Calculations on monoclinic TiSn3S6Se2 in C2, No. 5 with GGA-PBEsol yield a calculated gap between filled and empty levels of 0.058 eV.
Calculations on neutral Se on the Ga site (site 3 of 4) in monoclinic ordered In0.5Ga0.5Se0.125Te0.875 in Pm, No. 6 (32-atom cell) with rVV10 yield a calculated gap between filled and empty levels of 0.000 eV.
With SG4, we obtain for neutral Al on the Sb site in monoclinic ordered Ga0.75Al0.25As0.5Sb0.5 in C2, No. 5 (48-atom cell) a calculated gap between filled and empty levels of 0.000 eV.
With HISS, we obtain for the neutral As vacancy (site 2 of 5) in trigonal Ga6As5Sb in P3m1, No. 156 (36-atom cell) (remark: doubtful: the moment doesn't fit the electron count, so bands are partly filled on this k-mesh) a calculated gap between filled and empty levels of 0.000 eV, a net spin moment of the cell of 1.999 μB and a largest spin moment on one atom of 0.182 μB.
Calculations on Ir incorporated on the Hf sublattice in hafnon (hafnium orthosilicate) (1 in 8) with GGA-PBEsol yield a calculated gap between filled and empty levels of 0.213 eV.
With r2SCAN+D3(BJ), we obtain for the neutral F vacancy (next to 1 Ge and 1 V) in monoclinic Ge2VF8 in C2/m, No. 12 (33-atom cell) a calculated gap between filled and empty levels of 0.039 eV.
With GGA-PBEsol, we obtain for Sc incorporated on the Hf sublattice (site 2 of 2) in orthorhombic hafnium palladium bismuth antimonide Hf3Pd4Bi2Sb2 in Fmm2, No. 42 (1 in 9) a calculated gap between filled and empty levels of 0.000 eV.
With HSE, we obtain for the neutral Sb vacancy (site 4 of 4) in monoclinic Ga5AlAs2Sb4 in Cm, No. 8 (36-atom cell) a calculated gap between filled and empty levels of 0.000 eV.
With r²SCAN, we obtain for As incorporated on the Si sublattice (next to 3 Ge and 1 Si) in monoclinic SnGe7Si4 in Pm, No. 6 (25% As) a calculated gap between filled and empty levels of 0.000 eV.
With r2SCAN+D3(BJ), we obtain for the neutral P vacancy (site 3 of 3) in rhombohedral ordered InP0.75Sb0.25 in R3m, No. 160 (32-atom cell) a calculated gap between filled and empty levels of 0.000 eV.
With r²SCAN, we obtain for cubic CdSe (cadmium selenide) in Fm-3m, No. 225 a calculated gap between filled and empty levels of 0.026 eV.
Calculations on neutral Sn on the Hf site in trigonal hafnium zirconium tin selenide HfZr2SnSe8 in P-3m1, No. 164 (48-atom cell) with r2SCAN+D3(BJ) yield a calculated gap between filled and empty levels of 0.000 eV.
Calculations on orthorhombic strontium ruthenium gallium oxide Sr4RuGaO8 in Cmmm, No. 65 with GGA-PBEsol (remark: not the ground state) yield a calculated gap between filled and empty levels of 0.216 eV.
Calculations on Sb incorporated on the Te sublattice (next to 4 Hg) in monoclinic Hg4Zn2Se3Te3 in Pm, No. 6 (1 in 6) with r2SCAN0 yield a calculated gap between filled and empty levels of 0.000 eV.
With HSE, we obtain for Ge incorporated on the Sb sublattice (site 5 of 6) in monoclinic ordered In0.5Ga0.5Sb in Pm, No. 6 (1 in 12) a calculated gap between filled and empty levels of 0.000 eV.
With HSE, we obtain for Zn incorporated on the Cu sublattice in tetragonal barium copper nitride BaCuN in P4_2/mmc, No. 131 (1 in 8) a calculated gap between filled and empty levels of 0.000 eV.